DFT results

compound	theory	magnetisation with spins free to turn [T]	lead of the lowest order, collinear or not, over parallel spins [meV per magnetic atom]
hexagonal GaMn3	DFT (LDA)	0.00	161